Within r²SCAN, ReOF2 (space group C2/m) (remark: doubtful: it includes the strain energy of another functional's geometry) is found to have a formation energy per atom of -1.99 eV/atom. Within DFT-LDA, Zn substituting for Al in Ca2LaAlN (space group P2/m) (1 in 6) (remark: doubtful: it includes the strain energy of another functional's geometry) is found to have a substitutional energy of 0.39 eV. Within r2SCAN+rVV10, In substituting for Si (next to 6 Pd and 3 Sc) in ScHfPd4Si2 (space group Amm2) (1 in 8) is found to have a DOS within ~0.4 eV of E_F of 0.430 states/eV per atom. a (110)-oriented CaSr4Ba surface (space group P4/mmm, no. 123) (6.7 Å thick film) was studied in GGA-PBEsol (remark: doubtful: the cells may differ in a second way, such as a distortion that only some of them made, so their differences needn't come from the stated change), where its vacuum work function equals 2.47 eV. Co on the Ir site (Co_Ir) in Ir3Ba2O9 (space group I23, no. 197) (substitution level 1/6) was studied in GGA-PBEsol, where its DOS within ~0.4 eV of E_F equals 0.621 states/eV per atom, its spin polarisation of the electronic states near the Fermi level equals -4.95 %, its net magnetic moment of the simulation cell (spin only) equals 1.075 Bohr magnetons and its largest atomic spin magnetic moment equals 0.490 Bohr magnetons. a (10-10)-oriented MgZn2-type Ag2K surface (14.9 Å thick film) was studied in DFT-LDA (remark: doubtful: it includes the strain energy of another functional's geometry), where its surface formation energy equals 0.63 J/m^2. Within r²SCAN, Cd2Cs2SPo2 (space group C2/m, no. 12) is found to have an average volume per atom of 40.0 Å^3/atom. Within r2SCAN+SOC, Sc on the Y site (Sc_Y) in GaIrY (space group Pnma, no. 62) (substitution level 1/8) (remark: doubtful: it includes the strain energy of another functional's geometry) is found to have a substitutional energy of 0.15 eV. Within HSE, a (10-10)-oriented Al2GaP3 surface (space group P31m, no. 157) (5.8 Å thick film) is found to have a surface formation energy of 0.88 J/m^2. Ag on the vanadium site (Ag_V) (site 3 of 3) in V5S8 (space group C2/m, no. 12) (substitution level 1/10) was studied in r²SCAN (remark: doubtful: the cells may be in different spin or electronic states, so their differences needn't come from the stated change), where its DOS within ~0.4 eV of E_F equals 0.410 states/eV per atom. Pb on the Ga site (Pb_Ga) in ordered LiIn0.5Ga0.5Se2 (space group I-4, no. 82) (substitution level 1/5) was studied in r2SCAN+rVV10, where its theoretical widest gap in the density of states around E_F equals 1.141 eV and its theoretical energy gap between occupied and unoccupied states equals 0.390 eV. ScIrBi (space group F-43m) was studied in GGA-PBEsol (remark: without LO-TO splitting), where its maximum zone-center phonon frequency (no LO-TO splitting) equals 206 cm⁻¹. Al on the B site (Al_B) in GaRh5Sc2B2 (space group P4/mbm, no. 127) (substitution level 1/8) was studied in GGA-PBEsol, where its substitutional energy equals 0.99 eV. a (001)-oriented AlY surface (space group Cmcm, no. 63) (4.4 Å thick film) was studied in HSE12+SOC (remark: doubtful: it includes the strain energy of another functional's geometry), where its surface formation energy equals 1.28 J/m^2. a (100)-oriented Al4Nb2La surface (space group I4/mmm, no. 139) (3.5 Å thick film) was studied in HSE, where its theoretical band gap E_g equals 0.00 eV. Within r²SCAN, Lu on the Ba site (Lu_Ba) (site 3 of 3) in Ta2Ba4O9 (space group P6_3/m, no. 176) (substitution level 1/8) is found to have a lattice parameter a of 5.986 Å, a cell length c of 16.43 Å, an average distance from the dopant site to its 6 nearest neighbors of 2.272 Å and a ΔV/V (per-atom volumes) of -4.089 %.